When an O atom (neighbours Zn at 2.12 Å (which has 4 O), In at 2.12 Å (5 O), In at 2.16 Å (3 O), Zn at 2.27 Å (4 O); 2.98 Å from the defect) at an O vacancy holding one H (charge 0; as H on metal; the missing O was bonded to 1 In, 1 Ga and 1 Zn; nearest metals In at 1.5 Å, Ga at 1.8 Å, Zn at 2.2 Å, Zn at 3.4 Å and Zn at 3.5 Å) in amorphous InGaZnO4 of low density (5.24 g/cm³) is calculated with HSE06 on r²SCAN geometries (remark: not checked against measurements; a learned potential made the glass; this form is never the stable one in HSE06), the isotropic ¹⁷O hyperfine coupling is -57.8 MHz, the principal ¹⁷O hyperfine value (smallest in size) is -49.7 MHz, the principal ¹⁷O hyperfine value (middle in size) is -50.3 MHz and the principal ¹⁷O hyperfine value (largest in size) is -73.3 MHz.